Calculated properties

SiH3Cl on Si-terminated tetragonal MoSi2(112) with 2.4 (CH3)3CN nm⁻² preadsorbed, 1.65 nm² cell by optB88-vdW//rev-vdW-DF2 (remark: the same calculation in rev-vdW-DF2 missed its lab check on clean surfaces) → ΔE_ads (negative for stable adsorption) -0.45 eV
hydroxylated m-HfO2 (001) bearing 7.6 bridge-bonded OH groups per nm², recoil ejection of Hf from the surface, kick along the outward normal to the Hf atom, which has 6 Hf-O bonds to the surface and lies 1.70 Å below the highest atom, 1.06 nm² cell at 0 K, one trajectory after a recoil of 12.63 eV, the departing fragment being the kicked atoms with any ligands that hung on them, less any that have broken away by r²SCAN molecular dynamics (remark: may be off, as the trajectory didn't conserve energy well) → departing fragment's kinetic energy normal to the surface at 199.25 fs 0.91 eV, departing fragment's kinetic energy normal to the surface at 249.91 fs 0.59 eV, departing fragment's kinetic energy normal to the surface at 318.91 fs 0.39 eV, departing fragment's kinetic energy normal to the surface at 383.41 fs 0.71 eV, departing fragment's kinetic energy normal to the surface at 449.41 fs 0.43 eV, departing fragment's kinetic energy normal to the surface at 528.91 fs 0.33 eV
adatom of boron on the (100)-oriented iridium surface, 1.7 B atoms/nm², most stable site by rev-vdW-DF2 (remark: the real surface reconstructs, unlike this one) → vertical offset of B above the highest atoms of the clean substrate 0.75 Å, B–Ir NN distance 2.10 Å, QTAIM charge of B 0.23 e
loss of one H atom from adsorbed CHCHCHCHCH to the Rh(100) surface, leaving CHCHCCHCH* and H* by r²SCAN+rVV10//rev-vdW-DF2 (remark: not checked against measurements) → surface reaction energy ΔE, each adsorbate in its own cell -0.47 eV
gaseous AlF3(NCMe), name: (acetonitrile)trifluoroaluminium by G0W0@ωB97X-D3(BJ)//ωB97X-D3(BJ) → binding energy of the occupied level numbered 1 from the HOMO, degenerate sets counted once 13.5 eV
gaseous SbH2(NiPr2), name: (diisopropylamido)dihydridoantimony by r²SCAN-D4//ωB97X-D3(BJ) (remark: not checked against measurements) → vertical IP 7.46 eV
α-quartz GeO2 (space group P3121), Al on Ge's site next to Si on Ge's site, charge 0, spin 1/2, about C1 symmetry, nucleus: Ge with 4 O at 1.73 to 1.75 Å, 3.72 Å from the atom with the most spin by DD-PBE0 on HSE06 geometries (remark: HSE06, which gave the structure, may spread the hole too far) → ⁷³Ge quadrupolar coupling constant -14.6 MHz, net spin within the atom's Voronoi cell -0.001 electrons
amorphous InGaZnO4 with 6.9 OH per nm², band of the Ga-O stretch of OH bonded to Ga (the higher in wavenumber of 2 such; one mode per cell) at the reacting site before the step O-H* + MoO2Cl2 → O-MoO2Cl* + HCl, 1.2 nm² cell by rev-vdW-DF2 (remark: such values missed their lab check in r2SCAN+rVV10; one small patch, and a learned potential made the glass) → harmonic wavenumber 641 1/cm
β-Si3N4 (10-10) with surface densities of 4.5 nm⁻² for NH2 and 4.5 nm⁻² for NH, O atom (in O2; bonded to O, and to Si of the surface; accepting an H bond from N) of reacted O3 (split into H2NO (with NH2 from the slab, with no bond to the surface) and O2 (on Si)), coverage 0.76 per nm² by r²SCAN on r²SCAN+rVV10 geometries (remark: other products may be lower) → ground-state Bader charge of O -0.80 e
β-PbF2 (111) facet, reaction Pb* + F* + HBr(g) → PbBr* + HF(g) at a top Pb atom (originally bonded to 7 F), 1.35 nm² cell by rev-vdW-DF2//r²SCAN+rVV10 (remark: not checked against measurements; may include a rearrangement of the surface) → ΔE of ligand uptake -0.09 eV
gaseous MoHF3, name: trifluorohydridomolybdenum by binary-encounter-Bethe (BEB) theory on G0W0 levels//ωB97X-D3(BJ) (remark: not checked against measurements) → total electron impact ionisation cross-section at 70 eV 8.22 Å², total electron impact ionisation cross-section at 100 eV 8.60 Å², total electron impact ionisation cross-section at 200 eV 7.65 Å², total electron impact ionisation cross-section at 500 eV 4.95 Å², total electron impact ionisation cross-section at 1000 eV 3.13 Å²
the reaction SiHCl3* → SiCl3* + H* on Si-terminated tetragonal WSi2(112) precovered with 4.8 CH3 per nm², 1.24 nm² cell by RPBE//rev-vdW-DF2 (remark: the layer rearranges into a higher form than its reference, and a lower one may exist) → transition-state energy relative to the gas-phase reactant 2.59 eV
C on Si's site near the interface of nitrided SiO2 on the polar faces of 4H-SiC, 1.1 Å into the 4H-SiC from interface 2, the C face, (000-1), of 4H-SiC against nitrided SiO2, at a site bonded to 2 C + 2 N by HSE06 (remark: one site in one model; this method missed its lab check) → isotropic hyperfine constant a_iso for C-13 on the atom carrying the most spin, charge state -3 117.2 MHz
wurtzite AlN (space group P63mc), Ge on Al's site next to a vacancy of Al, charge +1, spin 3/2, about Cs symmetry, nucleus: Al with 4 N at 1.87 to 1.88 Å, 1.88 Å from the atom with the most spin, mean of 2 alike by HSE06 (remark: the isotropic part lacks core polarization) → smallest-magnitude principal value of the ²⁷Al hyperfine tensor -8.57 MHz, ²⁷Al principal hyperfine constant Aii (middle in magnitude) -9.81 MHz, aluminum-27 A-tensor principal value with the largest magnitude -9.90 MHz
O interstitial in 2:1:1 (In:Ga:Zn) amorphous In-Ga-Zn oxide, at a site where it rests at charge 0 as a peroxide ion, with O bonded to In at 2.18 Å, Ga at 2.19 Å, In at 2.24 Å, and O bonded to In at 2.11 Å by HISS (remark: a learned potential made the glass; not checked against measurements, and a related check on crystals missed; a single hole may be bound too weakly; one site in one model; a lower form of another sort isn't counted) → (0/-) thermodynamic transition level below the conduction band edge 0.29 eV, (-/2-) thermodynamic transition level below the conduction band edge 2.06 eV, (0/-) thermodynamic transition level above the valence band edge 2.94 eV, (-/2-) thermodynamic transition level above the valence band edge 1.17 eV
bare WC(0001), ending in W, ordered monolayer of the carboxylic acid C13H26O2 (R-COOH → RCOO* + ½ H2, R = dodecyl) by optB88-vdW on rev-vdW-DF2 geometries (remark: this kind of calculation missed its lab check; at one density or more, a carboxylate has bent over, and binds through its carbon too) → grafting density giving the lowest per-molecule energy (of 3.9, 4.55 and 5.47) 5.47 molecules/nm²